the gas-phase dissociative ionization e⁻ + Ta(SiMe3)F4 → Ta(SiMe3)F3⁺ + F + 2 e⁻ by B2GP-PLYP-D3(BJ)//ωB97X-D3(BJ) (remark: not checked against measurements) → thermochemical reaction threshold ΔE(0 K) 12.69 eV
the gas-phase ion-pair formation e⁻ + InFCl2 → InCl2⁺ + F⁻ + e⁻ by B2GP-PLYP-D3(BJ)//ωB97X-D3(BJ) (remark: not checked against measurements) → thermochemical reaction threshold ΔE(0 K) 9.18 eV